Simulation summary

Compound	Space group	Functional	Lowest optical phonon frequency at Γ (imaginary shown as negative) [1/cm]
LaMnSiN	P4/nmm	PET-OMat-S (machine-learned potential)	98.70
tetragonal MnPt6Ni intermetallic	No. 123	PET-OMat-S (machine-learned potential)	69.95